{"compound": "TlCuS", "space_group": "No. 129", "system": "N incorporated on the S sublattice (N(S)), 1 out of 8", "method": "DFT-LDA", "remark": "doubtful: it includes the strain energy of another functional's geometry", "substitution energy [eV]": 2.52}
{"compound": "InAl2N2As", "space_group": "No. 8", "system": "S incorporated on the N sublattice (S(N)) (site 1 of 4), 1 out of 12", "method": "r2SCAN meta-GGA", "remark": "doubtful", "substitution energy [eV]": -0.17}
{"compound": "Y2V2O7", "space_group": "No. 12", "system": "Cl incorporated on the O sublattice (Cl(O)) (site 3 of 3), 1 out of 21", "method": "r2SCAN+D3(BJ)-ATM", "remark": "doubtful: the cells may differ in a second way, such as a distortion that only some of them made, so their differences needn't come from the stated change", "substitution energy [eV]": 2.29}
{"compound": "MgCdZn6O8", "space_group": "No. 6", "system": "N incorporated on the O sublattice (N(O)) (site 5 of 8), 1 out of 16", "method": "r2SCAN meta-GGA", "substitution energy [eV]": 4.98}
{"compound": "CdCN2 (cadmium cyanamide)", "space_group": "No. 166", "system": "Be incorporated on the Cd sublattice (Be(Cd)), 1 out of 13", "method": "DFT (PBEsol)", "substitution energy [eV]": -1.16}
{"compound": "PtPb2", "space_group": "No. 140", "system": "Ag incorporated on the Pb sublattice (Ag(Pb)), 1 out of 16", "method": "HSE06 hybrid DFT", "remark": "doubtful: it includes the strain energy of another functional's geometry", "substitution energy [eV]": 0.23}
{"compound": "VIr3", "space_group": "No. 221", "system": "Pt incorporated on the Ir sublattice (Pt(Ir)), 1 out of 24", "method": "SevenNet-l3i5 (machine-learned potential)", "substitution energy [eV]": 0.02}
{"compound": "Ta3B4", "space_group": "No. 71", "system": "Ru incorporated on the Ta sublattice (Ru(Ta)) (7-fold site), 1 out of 15", "method": "DFT (PBEsol)", "substitution energy [eV]": 1.68}
{"compound": "rock-salt tin telluride", "system": "Ta incorporated on the Sn sublattice (Ta(Sn)), 1 out of 16", "method": "r2SCAN+rVV10", "substitution energy [eV]": 2.16}
{"compound": "Pb4SnSe2Te3", "space_group": "No. 42", "system": "Sb incorporated on the Pb sublattice (Sb(Pb)) (site 3 of 4), 1 out of 12", "method": "HSE06 hybrid DFT", "remark": "doubtful", "substitution energy [eV]": 1.45}
{"compound": "Cu2CrGaO4", "space_group": "C2/m", "system": "Co substituting for Cu, 1 in 8", "method": "DFT (PBEsol)", "substitution energy [eV]": 1.14}
{"compound": "CdHg3Se4", "space_group": "I-42m", "system": "Ga substituting for Cd, 1 in 4", "method": "HSE06 hybrid DFT", "remark": "doubtful: it includes the strain energy of another functional's geometry", "substitution energy [eV]": 0.46}
{"compound": "Ba2CdS3", "space_group": "No. 62", "system": "Sr incorporated on the Ba sublattice (Sr(Ba)) (10-fold site), 1 out of 16", "method": "HSE06 hybrid DFT", "remark": "doubtful: it includes the strain energy of another functional's geometry", "substitution energy [eV]": 0.31}
{"compound": "Hg2SSe", "space_group": "No. 122", "system": "Bi incorporated on the Se sublattice (Bi(Se)), 1 out of 10", "method": "AM05", "remark": "doubtful: it includes the strain energy of another functional's geometry", "substitution energy [eV]": 1.63}
{"compound": "Ta2NbW3", "space_group": "No. 12", "system": "Mo incorporated on the Ta sublattice (Mo(Ta)) (site 2 of 3), 1 out of 12", "method": "PET-OMat-S (machine-learned potential)", "substitution energy [eV]": -0.03}
{"compound": "PtPd3Ga4", "space_group": "R3", "system": "Au substituting for Pd, 1 in 12", "method": "DFT-LDA", "remark": "doubtful: it includes the strain energy of another functional's geometry", "substitution energy [eV]": 0.81}
{"compound": "Ga4AlP2Sb3", "space_group": "No. 8", "system": "Se incorporated on the P sublattice (Se(P)) (next to 1 Al and 3 Ga), 1 out of 6", "method": "TM", "remark": "doubtful: it includes the strain energy of another functional's geometry", "substitution energy [eV]": 0.05}
{"compound": "Ga2TeS", "system": "Ge incorporated on the Ga sublattice (Ge(Ga)) (next to 1 Ga, 1 S and 2 Te) in a sheet, 1 out of 16", "method": "DFT-LDA", "remark": "doubtful", "substitution energy [eV]": 1.33}
{"compound": "ZrTiPt2Si2", "space_group": "No. 26", "system": "Zn incorporated on the Pt sublattice (Zn(Pt)) (next to 2 Pt, 4 Si, 4 Ti and 2 Zr), 1 out of 8", "method": "r2SCAN meta-GGA", "substitution energy [eV]": 2.13}
{"compound": "MgZnS2", "space_group": "Pmn21", "system": "Al substituting for Zn, 1 in 16", "method": "r2SCAN meta-GGA", "substitution energy [eV]": 1.34}
{"compound": "CdIn2S2Se2", "space_group": "No. 5", "system": "Al incorporated on the In sublattice (Al(In)) (site 1 of 2), 1 out of 10", "method": "SG4", "remark": "doubtful: it includes the strain energy of another functional's geometry", "substitution energy [eV]": -0.97}
{"compound": "Pb3CdS2Te2", "space_group": "Pm", "system": "Ag substituting for Cd, 1 in 4", "method": "PET-OMAD-S (machine-learned potential)", "substitution energy [eV]": 0.84}
{"compound": "2Ha-tantalum diselenide", "system": "Pt incorporated on the Ta sublattice (Pt(Ta)), 1 out of 8", "method": "rVV10", "remark": "doubtful: the cell may not be fully relaxed", "substitution energy [eV]": 1.52}
{"compound": "InSnBr3", "space_group": "R3c", "system": "Pb substituting for In, 1 in 6", "method": "MACE-MPA-0 (machine-learned potential)", "substitution energy [eV]": 0.01}
{"compound": "CoCu7", "space_group": "No. 10", "system": "Au incorporated on the Cu sublattice (Au(Cu)) (site 4 of 5), 1 out of 28", "method": "DFT (PBEsol)", "substitution energy [eV]": 0.08}
{"compound": "HfTaS2Se2", "space_group": "No. 156", "system": "P incorporated on the S sublattice (P(S)) (next to 3 Hf), 1 out of 8", "method": "rVV10", "substitution energy [eV]": 2.14}
{"compound": "USbS", "space_group": "No. 129", "system": "Ti incorporated on the U sublattice (Ti(U)), 1 out of 8", "method": "MACE-MPA-0 (machine-learned potential)", "substitution energy [eV]": 1.37}
{"compound": "HfPtSi", "space_group": "No. 62", "system": "Ag incorporated on the Hf sublattice (Ag(Hf)), 1 out of 8", "method": "DFT (PBEsol)", "substitution energy [eV]": 3.16}
{"compound": "Rh2Cu5", "space_group": "No. 2", "system": "Pt incorporated on the Cu sublattice (Pt(Cu)) (next to 8 Cu and 4 Rh), 1 out of 20", "method": "optPBE-vdW", "remark": "doubtful: it includes the strain energy of another functional's geometry", "substitution energy [eV]": -0.28}
{"compound": "Ga6AlAs4Sb3", "space_group": "Cm", "system": "Bi substituting for Sb (site 3 of 3), 1 in 9", "method": "r2SCAN+SOC", "remark": "doubtful: it includes the strain energy of another functional's geometry", "substitution energy [eV]": 0.67}
{"compound": "V3Cr", "space_group": "No. 123", "system": "Fe incorporated on the Cr sublattice (Fe(Cr)), 1 out of 8", "method": "vdW-DF-cx", "remark": "doubtful: it includes the strain energy of another functional's geometry", "substitution energy [eV]": -0.76}
{"compound": "K2MnCl4Br2", "space_group": "I4/mmm", "system": "In substituting for Mn, 1 in 4", "method": "PET-OMat-S (machine-learned potential)", "substitution energy [eV]": 0.48}